Calculated properties

Task: estimate the PBEsol ΔSCF on r²SCAN+rVV10 geometries result for a surface Si atom (bonded to 3 N; 0.1 Å below the surface's top heavy atom; one of 3 alike) of bare β-Si$_3$N$_4$ (10$\bar{1}$0) surface (remark: its lab check passed, but had no case like this).
Answer: binding energy E$_b$ of the silicon 2p3/2 level with respect to the vacuum level on a scale anchored to one measured peak 108.14 eV and Si 2p3/2 core-level shift with respect to the substrate line 0.87 eV

Q: What does HSE06 ΔSCF on r²SCAN+rVV10 geometries give for a surface Si atom (bonded to O, 2 Si and Ge; 1.6 Å below the surface's top heavy atom) of Si0.5Ge0.5(100), with OH on each dimer's Si and H on its Ge, on alternate sides of the row (remark: one random arrangement of the alloy)?
A: The binding energy E$_b$ of the silicon 2p3/2 level with respect to the vacuum level on a scale anchored to one measured peak is 104.60 eV and the Si 2p3/2 core-level shift with respect to the substrate line is 0.87 eV.

Q: What does HSE06 ΔSCF on r²SCAN+rVV10 geometries give for a surface Si atom (bonded to 3 Si, and to Pt of the adsorbate; 0.3 Å below the adsorbate-free surface's top heavy atom) beside reacted Pt(MeCp)Me3 (split into C8H13Pt (on Si) and CH3 (on Si)) on unpassivated silicon (100) in the p(2×2) tilted-dimer structure (surface concentration Γ = 0.85 nm⁻²) (remark: its lab check passed, but had no case like this; other products may be lower)?
A: The Si 2p3/2 XPS peak position on a binding-energy scale zeroed at the adsorbate-free surface's vacuum level and calibrated with one measured line is 104.95 eV and the Si 2p3/2 core-level shift with respect to the substrate line is 0.66 eV.

Q: What does PBEsol ΔSCF on r²SCAN+rVV10 geometries give for a surface Si atom (bonded to 3 Co and Si, and to S of the adsorbate; 0.1 Å above the adsorbate-free surface's top heavy atom; one of 2 alike) beside reacted COS (split into CO (on Co) and S (on Co and Si)) on clean Si-Co-Si trilayer-terminated CoSi$_2$(111) (surface concentration Γ = 0.91 nm⁻²) (remark: its lab check passed, but had no case like this; other products may be lower)?
A: The binding energy E$_b$ of the silicon 2p3/2 level with respect to the Fermi energy after calibration to one experimental line is 99.36 eV and the Si 2p3/2 core-level shift with respect to the substrate line is -0.22 eV.

Q: What does PBEsol ΔSCF on r²SCAN+rVV10 geometries give for a Si atom (in a molecule with no bond to the surface; bonded to 3 O and C) of intact adsorbed (3-aminopropyl)triethoxysilane on CH$_3$-terminated amorphous SiO$_2$ (4.1 Si-CH$_3$ nm⁻²) (surface concentration Γ = 0.69 nm⁻²) (remark: its lab check passed, but had no case like this; one small patch, and a learned potential made the glass)?
A: The Si 2p3/2 XPS peak position on a binding-energy scale zeroed at the adsorbate-free surface's vacuum level and calibrated with one measured line is 106.26 eV and the Si 2p3/2 core-level shift with respect to the substrate line is -1.57 eV.

Q: What does r²SCAN ΔSCF on r²SCAN+rVV10 geometries give for a surface Si atom (bonded to 4 Ni, and to S of the adsorbate; level with the adsorbate-free surface's top heavy atom) beside reacted EtSH (split into C2H5S (on Si) and H (on Si)) on bare NiSi(010), in the setting Pnma, whose b is the shortest axis (coverage 0.89 per nm²) (remark: its lab check passed, but had no case like this; the thin slab distorts; the surface is metastable, as it has a lower form; other products may be lower)?
A: The binding energy E$_b$ of the silicon 2p3/2 level with respect to the Fermi energy after calibration to one experimental line is 99.45 eV, the Si 2p3/2 core-level shift with respect to the substrate line is -0.11 eV, the initial-state contribution to the substrate-referenced silicon 2p3/2 binding-energy shift is 0.00 eV and the final-state relaxation term in BE(Si 2p3/2) − BE(substrate Si 2p3/2) is -0.11 eV.

Q: What does r²SCAN ΔSCF on r²SCAN+rVV10 geometries give for a Si atom (in SiH; bonded to H, and to 3 Ir of the surface) of reacted SiH2I2 (split into SiH (on Ir), H (on Ir) and 2 × I (on Ir)) on clean Ir(111) (surface concentration Γ = 0.98 nm⁻²) (remark: its lab check passed, but had no case like this; other products may be lower)?
A: The binding energy E$_b$ of the silicon 2p3/2 level with respect to the Fermi energy after calibration to one experimental line is 99.57 eV.

Task: estimate the PBEsol ΔSCF on r²SCAN+rVV10 geometries result for a Si atom (in C6H18N3Si; bonded to 3 N, and to Ru of the surface) of reacted SiH(NMe2)3 (split into C6H18N3Si (on Ru) and H (on Ru)) on pristine RuAl(110) (surface concentration Γ = 1.00 nm⁻²) (remark: its lab check passed, but had no case like this; other products may be lower).
Answer: binding energy E$_b$ of the silicon 2p3/2 level with respect to the Fermi energy after calibration to one experimental line 100.49 eV